Computed values

formula & case & functional & remark & result \\
\hline
near-interface Si dangling bond with three Si back-bonds at SiO$_{2}$/Si(001) & 0.7 Å into the Si from interface 2, total charge 0, reaction: Si• + H2 → Si-H + H & r2SCAN+rVV10 & one path at one site in one model; the released atom ends up bonded, not free; an end point may not be fully relaxed; more than one step, with one saddle converged; the same calculation in HSE06 missed its lab check & forward barrier 1.18 eV; reverse barrier 1.07 eV \\
O-vacancy defect near the interface of an amorphous HfO$_{2}$ film on amorphous Al$_{2}$O$_{3}$ & 5.0 Å into the amorphous Al2O3 from interface 1, total charge +2, reaction: H in the O vacancy + H on a nearby anion → the vacancy + H2 & DFT-HSE06 & one path at one site in one model; not checked against measurements & forward barrier 1.26 eV; reverse barrier 0.31 eV; reaction energy (final less initial state) 0.95 eV \\
dangling bond on an N atom bonded to three Ga, near Si$_{3}$N$_{4}$/polar-GaN interfaces & 0.8 Å into the GaN from interface 2, the N face, (000-1), of GaN against Si3N4, total charge 0, reaction: N-H → bare N + H on a nearby anion & DFT-HSE06 & one path at one site in one model; not checked against measurements & forward barrier 0.80 eV; reverse barrier 0.67 eV; reaction energy (final less initial state) 0.13 eV \\
ordinary oxygen site in the vicinity of the interface of amorphous Al$_{2}$O$_{3}$ on amorphous InGaZn$_{4}$O$_{7}$ & 0.2 Å into the amorphous InGaZn4O7 from interface 2, total charge +1, reaction: O-H → H on another O, sought towards the channel's middle & HISS & one path at one site in one model; may include a change elsewhere in the stack; not checked against measurements & forward barrier 0.72 eV; reverse barrier 0.38 eV; reaction energy (final less initial state) 0.34 eV \\